Simulation summary

formula  space group  theory  remark  net magnetic moment [μB/atom]
monoclinic CaSb₂S₃I₂  C2/m  r2SCAN+rVV10  -  0.00
tetragonal ScSbTe  P4/nmm  r²SCAN  -  0.00
CdTiO3  Pnma  r2SCAN+U  -  0.00
hexagonal AcMg₂  P6₃/mmc  r²SCAN  -  0.00
orthorhombic ScPt₂Si  Cmcm  r2SCAN+rVV10  -  0.00
BaHfN2  P4/nmm  PBE  -  0.00
alpha-thorium orthosilicate  -  r²SCAN  -  0.00
tetragonal Ba₃Ti₂O₇  I4/mmm  r²SCAN  -  0.00
cubic ScPtBi  F4̄3m  r²SCAN  -  0.00
cubic IrBeSi  F4̄3m  PBEsol  -  0.00
orthorhombic SrSc₂S₄  Cmcm  HSE06  -  0.00
monoclinic rubidium hexatitanate  C2/m  r²SCAN  -  0.00
rhombohedral lead zirconium oxide  R3c  r²SCAN  -  0.00
cubic Nb₆AuCd  Pm3̄  r²SCAN  the magnetic order is undecided  0.20
CaAuN  P42/mmc  r²SCAN  -  0.00
tetragonal La₃Hg₄Ge  I4/mcm  r²SCAN  -  0.00